Simulation summary

We ran HSE06 on r2SCAN geometries on an O atom (bonded to 3 In and 1 Zn at 1.92 to 2.44 Å) in amorphous indium gallium zinc oxide with an atomic ratio of In:Ga:Zn = 3:1:1 (defect-free, quenched sample 1) (remark: such values missed their lab check; a learned potential made the glass) and found that its oxygen-17 quadrupolar coupling C_Q is 3.09 MHz.